Computed values

amorphous In-Ga-Zn-O (In:Ga:Zn = 5:1:6), O atom (bonded to 3 In and 1 Zn; 2.86 Å from the defect) at an O vacancy with one H 2.7 Å away (charge -1; as H on metal; the missing O was bonded to 1 In and 3 Zn; the metals nearest to the vacant site are Zn at 1.6 Å, Zn at 1.8 Å, In at 2.0 Å, Zn at 2.2 Å and Zn at 3.1 Å) by DFT-r2SCAN (remark: such values missed their lab check; a learned potential made the glass; it may ionize in a larger cell; metals trap two of the electrons, and in HSE06 such forms are almost never as stable as charge +1; the sign means little, as η is near 1) -> C_Q (e²qQ/h) of ¹⁷O 1.26 MHz, EFG asymmetry parameter η 0.92
initially bare Si(100), with buckled dimers (p(2×2)), after adding 13.5 F per nm², one impact of a neutral 25 eV Kr atom, incident along the normal, aimed at a point 0.1 Å from the highest Si atom, on a line that passes 1.30 Å from F 0.8 Å above the top and 1.50 Å from F 0.6 Å above the top, slab at 0 K, depths below the host's highest atom, negative above it by r2SCAN molecular dynamics (remark: one trajectory, not a mean) -> kinetic energy (KE) of the substrate atoms at a simulation time of 88 fs 9.92 eV, kinetic energy (KE) of the substrate atoms at a simulation time of 130.3 fs 9.70 eV, kinetic energy (KE) of the substrate atoms at a simulation time of 171.8 fs 7.30 eV, kinetic energy (KE) of the substrate atoms at a simulation time of 212.2 fs 6.50 eV, kinetic energy (KE) of the substrate atoms at a simulation time of 253.8 fs 6.79 eV, kinetic energy (KE) of the substrate atoms at a simulation time of 295.8 fs 5.96 eV
the reaction TiF4* → TiF3* + F* on Al-terminated Al3Ti(110) precovered with 17.9 Ti per nm², 1.4 nm² cell by r2SCAN+rVV10//rev-vdW-DF2 (remark: the same calculation in rev-vdW-DF2 missed its lab check on clean surfaces' barriers; the surface itself rearranges; may include the slab's own magnetism; the program warned about an electronic state) -> E$_{TS}$ relative to the gas-phase reactant -5.77 eV, ΔE$_{TS}$ relative to the clean surface (gas-phase reference for both) -4.26 eV
CO2 adsorbed on Rh(211) precovered with 5.6 CO per nm², 1.07 nm² cell by r2SCAN+rVV10//rev-vdW-DF2 (remark: the same calculation in rev-vdW-DF2 missed its lab check on clean surfaces; the slab's lower magnetic state isn't used) -> chemisorption or physisorption energy (negative if bound) -0.42 eV
one Xe atom on free-standing graphene with a six-atom hole (one ring) by transition-state theory on HSE06-D3(BJ) on r2SCAN+rVV10 geometries (remark: not checked against measurements; rough, by a factor of ten or more; no tunnelling) -> log10 of the crossing frequency in s⁻¹ through a single pore from the gas at 1 bar, 25 °C 0.4, log10 of the crossing frequency in s⁻¹ through a single pore from the gas at 1 bar, 400 °C 3.6
amorphous Si3N4 with 4.3 NH2 and 4.3 NH per nm², etch step (*N)SiF3 + HF(g) + HF(g) → *NH + HF(g) + SiF4(g) (HF breaking the last Si-N back bond, with a second HF as the proton's relay; once the site has reacted with 2 HF), at a site where one Si atom starts bonded to F at 1.58, F at 1.58, F at 1.58, N at 1.67 Å, 1.16 nm² cell by r2SCAN+rVV10 (remark: one patch of a glass that a learned potential made; one site of one small amorphous model; the surface is metastable, as it has a lower form) -> ZPE(TS) − ZPE(adsorbed state) -0.01 eV, ZPE(TS) − ZPE(separated reactants) 0.15 eV
cubic yttria (Ia$\bar{3}$), yttrium-site zinc, charge +2, spin 3/2, on the Y site with 6 O at a mean 2.28 Å, about C3 symmetry, nucleus: O with 4 Y at 2.26 to 2.31 Å, 2.82 Å from the atom with the most spin, mean of 3 alike by r2SCAN on HSE06 geometries (remark: a lower, rearranged state exists; the ground state is unsure) -> ¹⁷O quadrupolar coupling constant C$_{Q}$ -0.83 MHz, Voronoi atomic spin population ρ 0.042 electrons
individual Rh atom on the (0001) surface of Hf by DFT-PBEsol -> shortest adatom–Hf bond length at the global-minimum site 2.51 angstrom, height h at the preferred adsorption site, above the top atom of the clean surface 1.75 angstrom, absolute value of the Hirshfeld-projected spin moment on the adatom, most stable site 0.00 μ_B, relative energy of the hcp site with respect to the fcc site 0.367 eV
(101) surface of α-cristobalite SiO$_{2}$ with 4.9 Q³ silanols per nm², reaction Sn-O-H* + Zr(NMe2)4 → Sn-O-Zr(NMe2)3* + HNMe2 (next cycle's ligand exchange; following O-H* + SnCl4 → O-SnCl3* + HCl and then O-SnCl3* + H2O → O-SnCl2(OH)* + HCl and then O-SnCl2(OH)* + H2O → O-SnCl(OH)2* + HCl and then O-SnCl(OH)2* + H2O → O-Sn(OH)3* + HCl; the grafted Sn is bonded to one O and one OH of the surface), 1.63 nm² cell by r2SCAN+rVV10 (remark: not checked against measurements; the starting surface has a lower form) -> energy of adsorption of the unreacted species (exothermic taken as negative) -2.68 eV, net energy change from isolated reactants to isolated products -1.98 eV, energy of the adsorbed products relative to the separated reactants, prior to desorption -3.21 eV, energy required to desorb the gaseous product 1.24 eV
thermal ALD of Ir on Ir(111) from Ir(hfac)(CO)2, then N2O, doses: 10 Pa for 2 s then 100 Pa for 10 s, with 5 s purges, hfac: hexafluoroacetylacetonate by a mean-field microkinetic model on r2SCAN+rVV10//rev-vdW-DF2 (worse than guessing on published processes) (remark: this model missed its lab check; the model has no sink for the precursor's carbon, so any that stays limits growth) -> minimum temperature of the ALD window, scanned from 50 to 400 °C 250 °C
rhodium at the Σ7 (321)[$\bar{1}$11] symmetric tilt grain boundary in body-centered cubic molybdenum, one solute atom per 0.93 nm² by DFT-r2SCAN (remark: not checked against measurements) -> E$_{seg}$^FS (substitutional site in bulk Mo → most stable site on either fracture surface, negative = bound) -1.34 eV
BH$_{3}$ adsorbate on Ru(0001) with a preadsorbed Me-amd density of 3.1 nm⁻², 1.59 nm² cell, Me-amd: N,N'-dimethylacetamidinate by RPBE//rev-vdW-DF2 (remark: the same calculation in rev-vdW-DF2 missed its lab check on clean surfaces) -> chemisorption or physisorption energy (negative if bound) -1.75 eV